GGA-PBEsol predicts that cubic Pt2Al3Si (platinum aluminum silicide) (No. 224) has an E_form of -0.83 eV atom⁻¹.
r2SCANh gives ilmenite-type silver antimonate an E_form of -1.14 eV atom⁻¹.
Measurements on NaTaO3 (Pnma) find a density of 7.127 g/cm³ (single crystal). r²SCAN predicts that tetragonal sodium tantalate (No. 127) has a mass per unit volume of 7.05 g/cm3, an energy above the convex hull of competing phases of 9 meV/atom and a cohesive energy of 6.38 eV atom⁻¹.
r²SCAN predicts that TaFe2 (P63/mmc) has a net magnetization of 1.44 Bohr magnetons per atom.
r2SCAN+rVV10 gives monoclinic Pd3SnO5 (palladium tin oxide) (No. 10) a volume of 12.3 Å³ per atom.
PBEsol+DMFT at 600 K with a fixed double counting, paramagnetic predicts that half-Heusler TiPdSb (double counting: fixed, bands: pbesol, kelvin: 600) has an energy gap from paramagnetic DMFT of 0.0 eV, a DMFT mass renormalization of 1.53, a DMFT Sommerfeld coefficient per mole of formula units of 18.3 mJ/(mol K²), a largest long-lived local moment along one axis in paramagnetic DMFT of 0.67 μB and a largest equal-time local moment along one axis in DMFT of 1.73 μB.
r2SCAN+U gives the (102) surface of NaFe4In2SbO12 (P21/c) an E_surf of 1.23 J/m2.
r²SCAN gives Ba2Al2Te5 (Aea2) a calculated energy gap of 2.22 eV.
r²SCAN predicts that orthorhombic Al6 Ba3 La6 O35 Re4 Sr6 (No. 71) has a mass per unit volume of 7.01 g/cm3, an energy above the convex hull of competing phases of 52 meV/atom and a cohesive energy of 6.25 eV atom⁻¹.
In the lab, Mn2O3 (bixbyite, Ia-3) shows a formation enthalpy of -959 kJ/mol, or -1.988 eV/atom (298 K). r2SCAN+U gives monoclinic Mn2O3 (manganese(III) oxide) (No. 15) an E_form of -1.86 eV atom⁻¹.
r²SCAN predicts that the (111) facet of tetragonal intermetallic Mn3Co (No. 123) has an E_surf of 1.94 J/m2.
r2SCAN+rVV10 gives monoclinic Cu2 F1 P1 Se4 (No. 5) a net magnetization of 0.00 Bohr magnetons per atom.